Computed values

Crystal	Symmetry	measured	Functional	Remark	Result
Y6IrO12	R-3	-	Boltzmann equation in r2SCAN	without scattering by spins	lattice thermal conductivity anisotropy ratio κ_max/κ_min at 300 K (BTE, r2SCAN) 1.26; worst-direction phonon thermal conductivity kph at 300 K (Boltzmann transport, r2SCAN) 5.03 W m⁻¹ K⁻¹; average lattice thermal conductivity at 300 K (r2SCAN) 5.47 W m⁻¹ K⁻¹
BiInS2	P21/m	-	Boltzmann equation in r2SCAN	without scattering by electrons	lattice thermal conductivity anisotropy ratio κ_max/κ_min at 300 K (BTE, r2SCAN) 1.58; worst-direction phonon thermal conductivity kph at 300 K (Boltzmann transport, r2SCAN) 1.60 W m⁻¹ K⁻¹; r2SCAN BTE lattice thermal conductivity at 300 K, averaged over x, y and z 1.95 W m⁻¹ K⁻¹
CaFe2O4 (calcium ferrite)	Cmcm	-	Boltzmann equation in r2SCAN	without scattering by spins	lattice thermal conductivity anisotropy ratio κ_max/κ_min at 300 K (BTE, r2SCAN) 1.15; worst-direction phonon thermal conductivity kph at 300 K (Boltzmann transport, r2SCAN) 4.00 W m⁻¹ K⁻¹; average lattice thermal conductivity at 300 K (r2SCAN) 4.25 W m⁻¹ K⁻¹
ZrTi2N4	Cmcm	-	Boltzmann equation in r2SCAN	without scattering by electrons; metallic, and in good metals electrons carry most of the heat; the lattice part leaves out scattering by electrons, so may be too high	lattice thermal conductivity anisotropy ratio κ_max/κ_min at 300 K (BTE, r2SCAN) 2.44; lowest directional κL at 300 K (r2SCAN) 5.51 W m⁻¹ K⁻¹; r2SCAN BTE lattice thermal conductivity at 300 K, averaged over x, y and z 8.26 W m⁻¹ K⁻¹
CaMg5O6	C2/m	-	Boltzmann equation in r2SCAN	-	lattice thermal conductivity anisotropy ratio κ_max/κ_min at 300 K (BTE, r2SCAN) 1.17; worst-direction phonon thermal conductivity kph at 300 K (Boltzmann transport, r2SCAN) 13.47 W m⁻¹ K⁻¹; mean phonon Γ/ω (r2SCAN, 300 K) 1.3 %; average lattice thermal conductivity at 300 K (r2SCAN) 14.67 W m⁻¹ K⁻¹
Zn2SnGeAs4	I-4	-	Boltzmann equation in r2SCAN	-	lattice thermal conductivity anisotropy ratio κ_max/κ_min at 300 K (BTE, r2SCAN) 1.04; worst-direction phonon thermal conductivity kph at 300 K (Boltzmann transport, r2SCAN) 15.49 W m⁻¹ K⁻¹; mean phonon Γ/ω (r2SCAN, 300 K) 0.9 %; r2SCAN BTE lattice thermal conductivity at 300 K, averaged over x, y and z 15.72 W m⁻¹ K⁻¹
Cu2InGaSe4	I-42m	-	Boltzmann equation in r2SCAN	-	lattice thermal conductivity anisotropy ratio κ_max/κ_min at 300 K (BTE, r2SCAN) 1.13; worst-direction phonon thermal conductivity kph at 300 K (Boltzmann transport, r2SCAN) 6.33 W m⁻¹ K⁻¹; mean phonon Γ/ω (r2SCAN, 300 K) 2.8 %; r2SCAN BTE lattice thermal conductivity at 300 K, averaged over x, y and z 6.88 W m⁻¹ K⁻¹
3C-silicon carbide	F-43m	thermal conductivity = 490 W/(m K) (β (3C), single crystal, 300 K)	Boltzmann equation in r2SCAN	-	lattice thermal conductivity anisotropy ratio κ_max/κ_min at 300 K (BTE, r2SCAN) 1.00; worst-direction phonon thermal conductivity kph at 300 K (Boltzmann transport, r2SCAN) 491.53 W m⁻¹ K⁻¹; mean phonon Γ/ω (r2SCAN, 300 K) 0.1 %; r2SCAN BTE lattice thermal conductivity at 300 K, averaged over x, y and z 491.53 W m⁻¹ K⁻¹